Within DFT (r2SCAN), α-V2O5 (-1.5% biaxial strain in the (100) plane) is found to have a harmonic mean of the directional hole effective masses of 2.260 m_e, an energy relative to the unstrained structure of 2.760 meV per atom and a mean in-plane stress σ∥ (positive = tensile) of -2.120 GPa.
TaSbO5 (I4mm, No. 107) was studied in DFT (PBEsol) (remark: doubtful), where its harmonic mean of the directional hole effective masses equals 1.447 m_e.